Computed values

Within Meep, on r2SCAN with the gap of HSE06, Gd₂B₄O₉ (space group P-1, no. 2) is found to have a wire-grid extinction ratio at 193 nm of -0.1 dB and a wire-grid transmittance at 193 nm of 96 %. In₂CaSb₂ (space group P6₃/mmc, no. 194) was studied in Meep, on r2SCAN+rVV10, where its wire-grid extinction ratio at 193 nm equals 8.3 dB and its wire-grid transmittance at 193 nm equals 26 %. Within Meep, on r2SCAN, Au4Tl2Si (space group C2/m) is found to have a wire-grid extinction ratio at 193 nm of 10.5 dB and a wire-grid transmittance at 193 nm of 23 %. ZnSc₃O (space group Pm-3m, no. 221) was studied in Meep, on r2SCAN, where its wire-grid extinction ratio at 193 nm equals 7.2 dB and its wire-grid transmittance at 193 nm equals 23 %. Within Meep, on r2SCAN, Cu₃PtLa₂ (space group Imm2, no. 44) is found to have a wire-grid extinction ratio at 193 nm of 13.1 dB and a wire-grid transmittance at 193 nm of 26 %. OsYSr₂O₆ (space group P2₁/c, no. 14) was studied in Meep, on r2SCAN with the gap of HSE06, where its wire-grid extinction ratio at 193 nm equals 7.4 dB and its wire-grid transmittance at 193 nm equals 63 %. Within Meep, on r2SCAN+U with the gap of HSE06, HoFeO3 (space group Pnma) is found to have a wire-grid extinction ratio at 193 nm of 18.8 dB and a wire-grid transmittance at 193 nm of 36 %. Ga₄ZnMn₅ (space group P4/mmm, no. 123) was studied in Meep, on r2SCAN, where its wire-grid extinction ratio at 193 nm equals 20.3 dB and its wire-grid transmittance at 193 nm equals 34 %. Within Meep, on r2SCAN+rVV10 with the gap of HSE06, BiSeCl (bismuth selenochloride) (space group Pnma, no. 62) is found to have a wire-grid extinction ratio at 193 nm of 13.5 dB and a wire-grid transmittance at 193 nm of 30 %. Ti₂NpO₆ (space group C2/m, no. 12) was studied in Meep, on r2SCAN+U with the gap of HSE06, where its wire-grid extinction ratio at 193 nm equals 28.9 dB and its wire-grid transmittance at 193 nm equals 9 %. AlZnSbTe (space group P3m1, no. 156) was studied in Meep, on r2SCAN with the gap of HSE06, where its wire-grid extinction ratio at 193 nm equals 17.9 dB and its wire-grid transmittance at 193 nm equals 33 %. MgFeAl5 (space group P4/mmm) was studied in Meep, on r2SCAN, where its wire-grid extinction ratio at 193 nm equals 7.5 dB and its wire-grid transmittance at 193 nm equals 28 %. Within Meep, on r2SCAN, Pd₆S (space group P-31c, no. 163) is found to have a wire-grid extinction ratio at 193 nm of 14.1 dB and a wire-grid transmittance at 193 nm of 25 %. Pb₂GeTeSe₂ (space group P3m1, no. 156) was studied in Meep, on r2SCAN+rVV10 with the gap of HSE06, where its wire-grid extinction ratio at 193 nm equals 9.2 dB and its wire-grid transmittance at 193 nm equals 22 %. Within Meep, on r2SCAN+U with the gap of HSE06, VMg₂O₃ (space group C2/m, no. 12) is found to have a wire-grid extinction ratio at 193 nm of 1.1 dB and a wire-grid transmittance at 193 nm of 90 %. Gd₂SiI₂ (space group P-3m1, no. 164) was studied in Meep, on r2SCAN with the gap of HSE06, where its wire-grid extinction ratio at 193 nm equals 27.5 dB and its wire-grid transmittance at 193 nm equals 28 %. Y₂La₂As₃S (space group Cmmm, no. 65) was studied in Meep, on r2SCAN, where its wire-grid extinction ratio at 193 nm equals 25.5 dB and its wire-grid transmittance at 193 nm equals 29 %. V₃Ti₂Li₃O₁₀ (space group P-1, no. 2) was studied in Meep, on r2SCAN+U with the gap of HSE06, where its wire-grid extinction ratio at 193 nm equals 31.6 dB and its wire-grid transmittance at 193 nm equals 26 %. Within Meep, on r2SCAN+rVV10, Bi₅Pd₃Sr₂ (space group Cmc2₁, no. 36) is found to have a wire-grid extinction ratio at 193 nm of 13.4 dB and a wire-grid transmittance at 193 nm of 27 %. Al₂InP₃ (space group Imm2, no. 44) was studied in Meep, on r2SCAN with the gap of HSE06, where its wire-grid extinction ratio at 193 nm equals 23.6 dB and its wire-grid transmittance at 193 nm equals 38 %. Bi₂Cd₂Na (space group P4/nmm, no. 129) was studied in Meep, on r2SCAN+rVV10, where its wire-grid extinction ratio at 193 nm equals 4.9 dB and its wire-grid transmittance at 193 nm equals 25 %. Y₅Se₇ (space group C2/m, no. 12) (gap: HSE06, wavelength: 193, period: 100, width: 30, height: 150) was studied in Meep, on r2SCAN+rVV10, where its wire-grid extinction ratio at 193 nm equals 25.3 dB and its wire-grid transmittance at 193 nm equals 28 %. Mo₄GdRb₅O₁₆ (space group P2/m, no. 10) was studied in Meep, on r2SCAN+U with the gap of HSE06, where its wire-grid extinction ratio at 193 nm equals 37.7 dB and its wire-grid transmittance at 193 nm equals 26 %. Mg2GaSn (space group Amm2) was studied in Meep, on r2SCAN+rVV10, where its wire-grid extinction ratio at 193 nm equals 4.1 dB and its wire-grid transmittance at 193 nm equals 28 %. Within Meep, on r2SCAN+rVV10, Sc₄GeTe₃ (space group Cmmm, no. 65) is found to have a wire-grid extinction ratio at 193 nm of 24.8 dB and a wire-grid transmittance at 193 nm of 28 %. Bi2Te (space group P-3m1) (gap: HSE06, wavelength: 193, period: 100, width: 30, height: 150) was studied in Meep, on r2SCAN, where its wire-grid extinction ratio at 193 nm equals 10.6 dB and its wire-grid transmittance at 193 nm equals 24 %. Within Meep, on r2SCAN, CoLaGe (space group P4/nmm, no. 129) is found to have a wire-grid extinction ratio at 193 nm of 18.0 dB and a wire-grid transmittance at 193 nm of 28 %. OsTh₃Se₂ (space group C2/m, no. 12) was studied in Meep, on r2SCAN, where its wire-grid extinction ratio at 193 nm equals 21.7 dB and its wire-grid transmittance at 193 nm equals 33 %. Within Meep, on r2SCAN with the gap of HSE06, Hf3SnO8 (space group P1) is found to have a wire-grid extinction ratio at 193 nm of 7.8 dB and a wire-grid transmittance at 193 nm of 53 %. Within Meep, on r2SCAN with the gap of HSE06, TaGaSrO₅ (space group C2/c, no. 15) is found to have a wire-grid extinction ratio at 193 nm of 29.9 dB. TaGa₂Sr₂SbO₁₀ (space group P2/c, no. 13) was studied in Meep, on r2SCAN with the gap of HSE06, where its wire-grid extinction ratio at 193 nm equals 18.9 dB and its wire-grid transmittance at 193 nm equals 35 %. Sc₂SiTe (space group R-3m, no. 166) was studied in Meep, on r2SCAN, where its wire-grid extinction ratio at 193 nm equals 19.8 dB and its wire-grid transmittance at 193 nm equals 28 %.